Task: estimate the HSE06 hybrid DFT result for Bi₆S₂Te₇ (space group C2/m).
Answer: computed minimum vertical band gap 0.983 eV

Q: What does PBEsol+DMFT give for NiCrSb₂ (nickel chromium antimonide) (space group P6₃/mmc) (remark: not the ground state)?
A: The computed E_gap is 0.00 eV.

Task: estimate the r2SCAN meta-GGA result for Ga5P3As2 (space group C2) (-3% biaxial strain in the (010) plane).
Answer: maximum first-shell P–neighbour separation r_max 2.345 angstrom and out-of-plane strain ε_⊥ for the (010) orientation 2.490 %

Q: What does DFT-LDA give for rutile NbO2 (space group P42/mnm) (remark: doubtful: it includes the strain energy of another functional's geometry)?
A: The heat of formation is -2.93 eV/atom.
Experimentally, it has a formation enthalpy of -797 kJ/mol (rutile type).

Task: estimate the HSE06 hybrid DFT result for the Ni-Cu-Sn compound Ni₂CuSn₄ (space group R3̄m).
Answer: average DOS within approximately ±0.2 eV of the Fermi level 0.268 states/eV per atom

Task: estimate the DFT-LDA result for YLiO₂ (yttrium lithium oxide) (space group P6₃/mmc).
Answer: electron band mass 0.50 m_0

Task: estimate the r2SCAN meta-GGA result for Nb₅Ge (niobium germanide) (space group P6̄2m).
Answer: V/N 17.8 Å3/atom

Q: What does rSCAN give for Ru₄Si₃Ge (space group R3) (remark: doubtful: the gap is so narrow that the bands may be inverted)?
A: The harmonic mean of the directional hole effective masses is 1.275 m_0.